compound; system; method; remark; quadrupole coupling C_Q of ²H [MHz]; field-gradient asymmetry η
amorphous phase of InGaZnO4 (270 K/ps quench); "H atom (of a hydroxyl; nearest O at 0.972 and 2.50 Å; its O has In at 2.15 Å (which has 5 O), In at 2.19 Å (6 O)) at interstitial H (charge +1; as a hydroxyl; nearest metals Zn at 2.6 Å, In at 2.6 Å, In at 2.7 Å, Ga at 3.4 Å and Ga at 3.4 Å)"; DFT-r2SCAN; "such values missed their lab check, which had only other elements; a learned potential made the glass"; 0.285; 0.02